Calculated properties

1. gas-phase dissociative ionization e⁻ + Sn(tBu)(NMe2)2 → Sn(NMe2)2⁺ + tBu + 2 e⁻: PBE0-D3(BJ)//ωB97X-D3(BJ) (remark: not checked against measurements) thermochemical threshold energy at 0 K 7.50 eV